Ni2PtSe6 (No. 148) by OFR2 (remark: doubtful: it includes the strain energy of another functional's geometry) → formation energy -0.37 eV per atom
MgZn4Te5 (No. 119) by hybrid DFT (HSE06) → formation energy -0.70 eV per atom
CdPb3TeSSe2 (Amm2) by r2SCAN+rVV10+SOC (remark: doubtful: it includes the strain energy of another functional's geometry) → formation energy -0.50 eV per atom
CdMg2Se2Te (No. 36) by DFT (LDA) (remark: doubtful: it includes the strain energy of another functional's geometry) → formation energy -0.86 eV per atom
lanthanum monogermanide (No. 62) by DFT-PBEsol → formation energy -0.87 eV per atom
TaMo2N (No. 12) by DFT (LDA) (remark: doubtful: it includes the strain energy of another functional's geometry) → formation energy -0.56 eV per atom
VNi5 (No. 65) by MS0 (remark: doubtful: it includes the strain energy of another functional's geometry) → formation energy -0.12 eV per atom
CaYB2O6 (No. 148) by DFT (r2SCAN) → formation energy -2.93 eV per atom
ScPd4ZnGa2 (P4/mmm) by DFT (r2SCAN) → formation energy -0.73 eV per atom
IrAuCu2 (No. 160) by PET-OMat-S (machine-learned potential) → formation energy 0.13 eV per atom
Ba4AsCl5 (No. 71) by hybrid DFT (HSE06) (remark: doubtful: it includes the strain energy of another functional's geometry) → formation energy -2.41 eV per atom
VAl (No. 51) by RPA@r2SCAN → formation energy -0.23 eV per atom
MgFeF6 (R-3) by DFT-PBEsol → formation energy -2.50 eV per atom
CdZnSi2P4 (No. 82) by AM05 → formation energy -0.25 eV per atom
MnAgAu2S4 (No. 121) by DFT-PBEsol → formation energy -0.11 eV per atom
Ge2AlTaO6 (No. 25) by DFT (LDA) (remark: doubtful: it includes the strain energy of another functional's geometry) → formation energy -2.55 eV per atom